Simulation summary

hybrid DFT (HSE06) run on FrCuAs (010) (C2/m, no. 12), thickness t = 4.1 Å (remark: doubtful: it includes the strain energy of another functional's geometry) finished: E_surf = 0.50 J/m2
hybrid DFT (HSE06) run on fergusonite lutetium niobate (110), thickness t = 9.3 Å finished: E_surf = 1.12 J/m2
DFT (r2SCAN) run on La2PdAl2 (110) (C2/m, no. 12), thickness t = 8.4 Å finished: E_surf = 1.06 J/m2
hybrid DFT (HSE06) run on Ir2Rh3 (010) (P2_1/m, no. 11), thickness t = 7.6 Å (remark: doubtful: it includes the strain energy of another functional's geometry) finished: E_surf = 3.06 J/m2
MACE-MPA-0 (machine-learned potential) run on HfTi4N5 (110) (I4/mmm, no. 139), thickness t = 4.3 Å finished: E_surf = 1.41 J/m2
DFT-PBEsol run on CaLaCo4Ge4 (P4/mmm), (101) surface, 11.1 Å film finished: E_surf = 1.63 J/m2
EAM (force field) run on TiTaMo2 (001) (Cmcm, no. 63), thickness t = 6.7 Å finished: E_surf = 1.93 J/m2
hybrid DFT (HSE06) run on Sr3In2As4 (110) (C2/m, no. 12), thickness t = 12.1 Å finished: E_surf = 0.54 J/m2
AM05 run on TaCu (100) (P4/nmm, no. 129), thickness t = 11.1 Å (remark: doubtful: it includes the strain energy of another functional's geometry) finished: E_surf = 2.81 J/m2
DFT (r2SCAN) run on Pt2Cu (010) (Cmcm, no. 63), thickness t = 11.5 Å finished: E_surf = 2.34 J/m2
SOGGA run on Ti2Ni2AlBi (I-42d), (110) surface, 4.1 Å film finished: E_surf = 1.85 J/m2
hybrid DFT (HSE06) run on VTi3C3N (11-20) (R3m, no. 160), thickness t = 7.5 Å (remark: doubtful: it includes the strain energy of another functional's geometry) finished: E_surf = 3.55 J/m2
PET-OMat-S (machine-learned potential) run on Ti4CuGa5 (110) (P4/m, no. 83), thickness t = 4.4 Å finished: E_surf = 1.79 J/m2
HSE12+SOC run on Sc4InGeC2 (11-20) (P-6m2, no. 187), thickness t = 6.6 Å (remark: doubtful: it includes the strain energy of another functional's geometry) finished: E_surf = 1.49 J/m2
DFT (r2SCAN) run on TaW4Mo4 (100) (I4/mmm, no. 139), thickness t = 9.5 Å finished: E_surf = 3.86 J/m2
DFT-PBEsol run on HfPt3Pd4 (Immm), (010) surface, 6.0 Å film finished: E_surf = 2.23 J/m2
hybrid DFT (HSE06) run on La2PdGa10 (101) (I4/mmm, no. 139), thickness t = 8.6 Å (remark: doubtful: it includes the strain energy of another functional's geometry) finished: E_surf = 0.90 J/m2
DFT-PBEsol run on RuCo2Ni (11-20) (P-6m2, no. 187), thickness t = 6.4 Å finished: E_surf = 2.94 J/m2
GAM run on Cr2GaN (R3m), (11-20) surface, 4.2 Å film (remark: doubtful: it includes the strain energy of another functional's geometry) finished: E_surf = 1.58 J/m2
DFT (LDA) run on ScV2 (I4/mmm), (110) surface, 11.2 Å film (remark: doubtful: it includes the strain energy of another functional's geometry) finished: E_surf = 2.19 J/m2
MACE-MPA-0 (machine-learned potential) run on LaZrSbO6 (11-20) (P312, no. 149), thickness t = 8.1 Å finished: E_surf = 1.07 J/m2
MACE-MPA-0 (machine-learned potential) run on CoAg3Zn4 (P4/mmm), (110) surface, 10.1 Å film finished: E_surf = 0.98 J/m2
PET-OMAD-S (machine-learned potential) run on V7Mo2 (001) (C2/m, no. 12), thickness t = 8.5 Å finished: E_surf = 2.85 J/m2
r²SCAN+SOC run on SrPdZnGe2 (100) (I-4m2, no. 119), thickness t = 8.5 Å finished: E_surf = 1.02 J/m2